DFT results

When NaCuZrSeS2 [Cmcm] is calculated with r2SCAN, the conduction-band effective mass is 0.84 m0.
When MnPO$_{4}$F [P2$_{1}$/c] is calculated with r²SCAN+U, the conduction-band effective mass is 3.20 m0.
We ran r²SCAN+rVV10 on CaTlNaCl$_{6}$ [P$\bar{3}$1c] and found that its conduction-band effective mass is 1.50 m0.
We ran r2SCAN on V$_{4}$SrK$_{2}$O$_{12}$ [P4/nbm] and found that its conduction-band effective mass is 13.00 m0.
We ran r2SCAN on Ba$_{2}$Ta$_{6}$O$_{21}$Se$_{2}$ [C2/m] and found that its conduction-band effective mass is 1.00 m0.
We ran r2SCAN on NaCuF$_{3}$ (sodium copper trifluoride) [P2$_{1}$/c] and found that its conduction-band effective mass is 6.60 m0.
We ran r²SCAN+rVV10 on MgLa$_{4}$Te$_{7}$ [Cm] and found that its conduction-band effective mass is 0.61 m0.
We ran r2SCAN on CaSeO$_{3}$ (calcium selenite) [Pnma] and found that its conduction-band effective mass is 1.90 m0.